Calculated properties

## transition state of the gas-phase silylation Ir(acac)(cod) + SiHCl3 → Ir(SiCl3)(cod) + Hacac, singlet path, step 2 of 2; Hacac: acetylacetone (enol), acac: acetylacetonate, cod: 1,5-cyclooctadiene
ωB97X-D3(BJ) results
imag. freq. (abs. value): 86 cm^-1
d(Ir–H) of the additional bond between the reactants: 1.54 Å
Ir-H Mayer bond order (extra bond between the reactants): 0.85
Hirshfeld charge of the first reactant fragment: 0.15 e

## transition state of the gas-phase oxidative addition Pt(CH3)2(cod) + GeH4 → PtH(GeH3)(CH3)2(cod), singlet path; cod: 1,5-cyclooctadiene
ωB97X-D3(BJ) results
imag. freq. (abs. value): 74 cm^-1
Hirshfeld charge of the first reactant fragment: 0.03 e

## saddle point for the gas-phase MoBr4 + SiH2Cl2 → MoHBr3 + SiHBrCl2 ligand-exchange reaction, reaction in the triplet state
ωB97X-D3(BJ) results
imag. freq. (abs. value): 90 cm^-1
d(Mo–Si) of the additional bond between the reactants: 3.07 Å
Mo-Si Mayer bond order (extra bond between the reactants): 0.19
Hirshfeld charge of the first reactant fragment: 0.10 e
net spin population (α − β) on the first reactant moiety: 1.97

## the transition state of the gas-phase protolysis Ti(CH3)Cl3 + HN(CH3)2 → Ti(N(CH3)2)Cl3 + CH4, singlet path
ωB97X-D3(BJ) results
imag. freq. (abs. value): 1605 cm^-1
d(Ti–H) of the additional bond between the reactants: 1.92 Å
Ti-H Mayer bond order (extra bond between the reactants): 0.22
Hirshfeld charge of the first reactant fragment: -0.16 e

## the transition state of the gas-phase protolysis Mo(OH)2F4 + H2O → Mo(OH)3F3 + HF, singlet path
ωB97X-D3(BJ) results
imag. freq. (abs. value): 456 cm^-1
Hirshfeld charge of the first reactant fragment: -0.04 e

## transition state for the gas-phase abstraction reaction SnCl2 + SiCl3 → SnCl + SiCl4, on the doublet potential energy surface
ωB97X-D3(BJ) results
imag. freq. (abs. value): 28 cm^-1
d(Sn–Si) of the additional bond between the reactants: 2.75 Å
Sn-Si Mayer bond order (extra bond between the reactants): 0.52
Hirshfeld charge of the first reactant fragment: 0.04 e
net spin population (α − β) on the first reactant moiety: 0.59

## the transition state of the gas-phase protolysis CrO2Cl2 + HI → CrO2ClI + HCl, singlet path
ωB97X-D3(BJ) results
imag. freq. (abs. value): 639 cm^-1
Hirshfeld charge of the first reactant fragment: -0.16 e

## transition state of the gas-phase ligand exchange Rh(acac)(cod) + BCl3 → Rh(cod)Cl + BCl2OC(CH3)(CHC(CH3)(O)), singlet path, step 1 of 2; acac: acetylacetonate, cod: 1,5-cyclooctadiene
ωB97X-D3(BJ) results
imag. freq. (abs. value): 208 cm^-1
Hirshfeld charge of the first reactant fragment: 0.08 e

## the first transition state in the aqueous cleavage of the Sn-O bond of Sn(OH)3-OSn(OH)3 (a cluster model of SnO2) by HF2⁻, 3 further explicit waters, etchant at 1 mol/L, a path on which the metal first binds the new group; at this point: Sn-F forms and H transfer
B3LYP-D4/C-PCM results
unsigned wavenumber of the imaginary mode: 83 cm^-1
Sn···F distance for the bond being formed: 2.490 Å
forming bond–leaving group bond angle: 109 degrees

## saddle point for the gas-phase MoO2I2 + TiCl4 → MoO2ClI + TiCl3I ligand-exchange reaction, step 1 of 2 on the singlet surface
ωB97X-D3(BJ) results
imag. freq. (abs. value): 25 cm^-1
Hirshfeld charge of the first reactant fragment: 0.09 e

## the transition state of the gas-phase oxidative addition WCp2 + HF → WHCp2F, triplet path
ωB97X-D3(BJ) results
imag. freq. (abs. value): 842 cm^-1
Hirshfeld charge of the first reactant fragment: 0.42 e
net spin population (α − β) on the first reactant moiety: 1.83

## first-order saddle point on the gas-phase protolysis pathway from RuOF4 + HI to RuOF3I + HF, on the singlet surface
ωB97X-D3(BJ) results
imag. freq. (abs. value): 750 cm^-1
Hirshfeld charge of the first reactant fragment: -0.25 e

## TS2 of the aqueous In(OH)2(H2O)-PH2 + H2O reaction (In–P cleavage, cluster model of InP), 2 further explicit waters, in pure water, hydrolysis; at this point: In-P breaks
B3LYP-D4/C-PCM results
unsigned wavenumber of the imaginary mode: 50 cm^-1

## transition state of the gas-phase ligand exchange PtH(CH3)2Cp + AlH3 → PtH2(CH3)Cp + AlH2(CH3), step 2 of 2 on the singlet surface
ωB97X-D3(BJ) results
imag. freq. (abs. value): 132 cm^-1
d(Pt–Al) of the additional bond between the reactants: 2.65 Å
Pt-Al Mayer bond order (extra bond between the reactants): 0.32
Hirshfeld charge of the first reactant fragment: 0.12 e

## first-order saddle point on the gas-phase protolysis pathway from SiH2I2 + CH3CH(CH3)OH to SiH2IOCH(CH3)2 + HI, on the singlet surface
ωB97X-D3(BJ) results
imag. freq. (abs. value): 27 cm^-1
Hirshfeld charge of the first reactant fragment: -0.30 e

## the transition state of the gas-phase oxidative addition Ir(hfac)(CO)2 + NH3 → IrH(hfac)(NH2)(CO)2, singlet path; hfac: hexafluoroacetylacetonate
ωB97X-D3(BJ) results
imag. freq. (abs. value): 1231 cm^-1
Hirshfeld charge of the first reactant fragment: -0.02 e

## the transition state of the gas-phase reaction Hf(CH3O)3Cp + Si(OH)3(Si(OH)3) → Hf(Si(OH)3)(CH3O)2Cp + Si(OH)3(OCH3), singlet path, step 1 of 2; second reactant: a molecular model of an oxygen vacancy, which is an Si-Si bond; surface modeled: silica
ωB97X-D3(BJ) results
remark: another of the model's groups binds in the highest saddle, which may lie too low
imag. freq. (abs. value): 169 cm^-1
Hf···O separation in the shorter of the additional bonds joining the reactants: 2.22 Å
Mayer bond order of the shorter additional Hf-O bond between the two reactants: 0.53
Hf···O separation in the longer of the additional bonds joining the reactants: 2.44 Å
Hf-O Mayer bond index for the longer of the additional bonds between the reactant fragments: 0.26
Hirshfeld charge of the first reactant fragment: 0.12 e

## transition state of the gas-phase reaction CoCp2 + Si(NH2)4 → Co(NH2)Cp + Si(NH2)3(cyclo[CHCHCHCHCH]), quartet path; second reactant: a molecular model of an amino group; surface modeled: silicon nitride
ωB97X-D3(BJ) results
remark: another of the model's groups binds in the highest saddle, which may lie too low
imag. freq. (abs. value): 181 cm^-1
d(Co–N) of the additional bond between the reactants: 2.10 Å
Co-N Mayer bond order (extra bond between the reactants): 0.47
Hirshfeld charge of the first reactant fragment: -0.13 e
net spin population (α − β) on the first reactant moiety: 2.86

## the transition state of the gas-phase protolysis TaHBr4 + H2 → TaH2Br3 + HBr, singlet path
ωB97X-D3(BJ) results
imag. freq. (abs. value): 393 cm^-1
Hirshfeld charge of the first reactant fragment: 0.00 e

## the transition state of the gas-phase protolysis W(OH)3Br2 + H2O → W(OH)4Br + HBr, doublet path, step 2 of 2
ωB97X-D3(BJ) results
imag. freq. (abs. value): 302 cm^-1
Hirshfeld charge of the first reactant fragment: -0.01 e
net spin population (α − β) on the first reactant moiety: 0.97